Simulation summary

HSE03 run on Ba2Pt2Zn in Immm, #71 finished: average DOS within approximately ±0.2 eV of the Fermi level = 0.515 states/eV per atom
DFT-r2SCAN run on Na2PtSe2 in Cmc2_1, #36 finished: average high-frequency dielectric constant = 6.589, directionally averaged long-wavelength refractive index = 2.567